Calculated properties

PBEsol predicts that TiNb2C3 (Immm) has a calculated density of 7.004 g/cm3, a mean NN distance of 2.185 Å, an a of 3.115 Å, a b of 4.397 Å, a lattice parameter c of 9.337 Å and an avg. distance from Ti to its 6 NNs of 2.184 Å.

PBE predicts that Li4SrPb3N4 (I-42m) has a calculated density of 6.232 g/cm3, a mean NN distance of 2.168 Å, an a of 5.492 Å, a lattice parameter c of 14.01 Å, an avg. distance from Sr to its 4 NNs of 2.568 Å and an avg. distance from Pb to its 4 NNs of 2.631 Å.

PBE predicts that Mg3Zn5Te8 (Cm) has a calculated density of 4.699 g/cm3, a mean NN distance of 2.703 Å, an a of 15.46 Å, a b of 8.892 Å, a lattice parameter c of 7.305 Å and a lattice parameter β (conventional cell) of 90.03 deg.

PBEsol predicts that Rh3Co2Ru7 (P-62m) has a calculated density of 12.20 g/cm3, a mean NN distance of 2.565 Å, an a of 4.607 Å, a lattice parameter c of 8.398 Å, an avg. distance from Co to its 12 NNs of 2.596 Å and an avg. distance from Ru to its 12 NNs of 2.628 Å.

PBEsol predicts that In9Al2GaN12 (P31m) has a calculated density of 6.447 g/cm3, a mean NN distance of 2.052 Å, an a of 5.936 Å, a lattice parameter c of 11.18 Å, an avg. distance from Al to its 4 NNs of 1.985 Å and an avg. distance from Ga to its 4 NNs of 2.055 Å.

PBEsol gives V3TaNb2C6 (P-6) a calculated density of 7.413 g/cm3, a mean NN distance of 2.038 Å, an a of 5.140 Å, a lattice parameter c of 5.791 Å, an avg. distance from Ta to its 6 NNs of 2.225 Å and an avg. distance from Nb to its 6 NNs of 2.162 Å.

PBEsol gives L10 NiPt a calculated density of 16.43 g/cm3, a mean NN distance of 2.604 Å, an avg. distance from Ni to its 12 NNs of 2.629 Å and an avg. distance from Pt to its 12 NNs of 2.629 Å.

PBE predicts that Ge2ZrTiO8 (P2) has a calculated density of 4.746 g/cm3, a mean NN distance of 1.930 Å, an a of 5.423 Å, a b of 5.438 Å, a lattice parameter c of 5.584 Å and a lattice parameter β (conventional cell) of 118.8 deg.

r2SCAN predicts that YTh3 (Pm-3m) has a calculated density of 10.08 g/cm3, a mean NN distance of 3.576 Å, an a of 5.057 Å, an avg. distance from Th to its 12 NNs of 3.576 Å and an avg. distance from Y to its 12 NNs of 3.576 Å.

r2SCAN+D3(BJ) predicts that Ga4Te3S (Cm) has a calculated density of 5.100 g/cm3, a mean NN distance of 2.490 Å, an a of 16.80 Å, a b of 3.967 Å, a lattice parameter c of 6.833 Å and a lattice parameter β (conventional cell) of 97.11 deg.

PBEsol gives Na2TaNbO6 (P4/m) a calculated density of 5.804 g/cm3, a mean NN distance of 2.083 Å, an a of 5.484 Å, a lattice parameter c of 3.956 Å, an avg. distance from Nb to its 6 NNs of 1.977 Å and an avg. distance from Ta to its 6 NNs of 1.980 Å.

PBEsol gives In2AlGaO6 (R3) a calculated density of 6.440 g/cm3, a mean NN distance of 1.977 Å, an a of 5.236 Å, a lattice parameter c of 13.76 Å, an avg. distance from Al to its 6 NNs of 1.949 Å and an avg. distance from Ga to its 6 NNs of 2.035 Å.

PBEsol predicts that SnSi2Ge3N8 (Pm) has a calculated density of 4.838 g/cm3, a mean NN distance of 1.798 Å, an a of 8.026 Å, a b of 3.077 Å, a lattice parameter c of 8.060 Å and a lattice parameter β (conventional cell) of 119.5 deg.

r2SCAN gives Ta4Nb2CN2 (C2) a calculated density of 12.94 g/cm3, a mean NN distance of 2.164 Å, an a of 5.341 Å, a b of 9.225 Å, a lattice parameter c of 4.946 Å and a lattice parameter β (conventional cell) of 90.06 deg.

PBEsol gives Ba3Zr2Nb2O12 (R-3m) a calculated density of 5.907 g/cm3, a mean NN distance of 2.155 Å, an a of 5.801 Å, a lattice parameter c of 28.14 Å and an avg. distance from Ba to its 12 NNs of 2.885 Å.

PBE gives SiGe2N4 (P2_1/m) a calculated density of 4.537 g/cm3, a mean NN distance of 1.789 Å, an a of 7.944 Å, a b of 3.047 Å, a lattice parameter c of 7.975 Å and a lattice parameter β (conventional cell) of 119.6 deg.

PBEsol predicts that Sc2YInO6 (R3) has a calculated density of 5.186 g/cm3, a mean NN distance of 2.104 Å, an a of 5.482 Å, a lattice parameter c of 14.38 Å, an avg. distance from In to its 6 NNs of 2.193 Å and an avg. distance from Y to its 6 NNs of 2.269 Å.

r2SCAN gives Ca4BiSbO (Cmcm) a calculated density of 4.603 g/cm3, a mean NN distance of 2.703 Å, an a of 6.673 Å, a b of 16.43 Å, a lattice parameter c of 6.674 Å and an avg. distance from Sb to its 9 NNs of 3.306 Å.

Measurements on CaY2Se4 (Yb3Se4 type) find a density of 4.47 g/cm³ (X-ray). PBEsol predicts that CaY2Se4 (P2/m) has a calculated density of 4.620 g/cm3, a mean NN distance of 2.834 Å, an a of 6.955 Å, a b of 4.079 Å, a lattice parameter c of 7.108 Å and a lattice parameter β (conventional cell) of 108.0 deg.

PBEsol gives LaYRu6Si4 (P6/mmm) a calculated density of 8.163 g/cm3, a mean NN distance of 2.538 Å, an a of 5.559 Å, a lattice parameter c of 7.194 Å, an avg. distance from Y to its 20 NNs of 3.304 Å and an avg. distance from La to its 20 NNs of 3.314 Å.

PBEsol gives Na8IrPtO8 (P4/m) a calculated density of 4.894 g/cm3, a mean NN distance of 2.090 Å, an a of 7.117 Å and a lattice parameter c of 4.683 Å.

LDA predicts that Li2AgAu5 (C222) has a calculated density of 14.80 g/cm3, a mean NN distance of 2.759 Å, an a of 5.527 Å, a b of 8.130 Å, a lattice parameter c of 5.525 Å and an avg. distance from Ag to its 12 NNs of 2.802 Å.

PBE predicts that Mg3AsBi (Pm) has a calculated density of 4.247 g/cm3, a mean NN distance of 2.769 Å and an avg. distance from Bi to its 6 NNs of 2.930 Å.

PBEsol predicts that PbSi2C2Sn (Cm) has a calculated density of 6.241 g/cm3, a mean NN distance of 2.087 Å, an a of 21.05 Å, a b of 3.229 Å, a lattice parameter c of 6.358 Å and a lattice parameter β (conventional cell) of 90.87 deg.

PBEsol predicts that PtPdNi2Ge4 (Pm) has a calculated density of 10.12 g/cm3, a mean NN distance of 2.393 Å, an a of 5.516 Å, a b of 3.534 Å, a lattice parameter c of 5.974 Å and a lattice parameter β (conventional cell) of 90.08 deg.

PBEsol predicts that HfZr3Si4Se4 (I4mm) has a calculated density of 6.789 g/cm3, a mean NN distance of 2.663 Å, an a of 5.055 Å, a lattice parameter c of 16.86 Å, an avg. distance from Zr to its 9 NNs of 2.801 Å and an avg. distance from Hf to its 9 NNs of 2.794 Å.

PBE predicts that Pb4Se3S (Pm-3m) has a calculated density of 7.784 g/cm3, a mean NN distance of 3.082 Å, an a of 6.164 Å, an avg. distance from S to its 6 NNs of 3.082 Å and an avg. distance from Se to its 6 NNs of 3.082 Å.

PBEsol predicts that Al3InGaAs5 (Pm) has a calculated density of 4.459 g/cm3, a mean NN distance of 2.466 Å, an a of 7.037 Å, a b of 4.081 Å, a lattice parameter c of 16.76 Å and a lattice parameter β (conventional cell) of 97.92 deg.

PBE predicts that MgSc3In3HfO12 (C2) has a calculated density of 4.903 g/cm3, a mean NN distance of 2.019 Å, an a of 11.51 Å, a b of 9.364 Å, a lattice parameter c of 5.872 Å and a lattice parameter β (conventional cell) of 110.7 deg.

PBEsol gives MnAsPO6 (P312) a calculated density of 4.803 g/cm3, a mean NN distance of 1.788 Å, an a of 4.695 Å, a lattice parameter c of 4.652 Å, an avg. distance from P to its 6 NNs of 1.721 Å and an avg. distance from As to its 6 NNs of 1.850 Å.

PBEsol predicts that NiCoIrSi6 (Imm2) has a calculated density of 6.490 g/cm3, a mean NN distance of 2.327 Å, an a of 3.833 Å, a b of 5.535 Å, a lattice parameter c of 11.54 Å and an avg. distance from Co to its 8 NNs of 2.313 Å.

PBEsol gives HfZrSn2O8 (P-1) a calculated density of 7.095 g/cm3, a mean NN distance of 2.065 Å, an a of 4.800 Å, a b of 5.769 Å, a lattice parameter c of 5.792 Å and an avg. distance from Zr to its 6 NNs of 2.093 Å.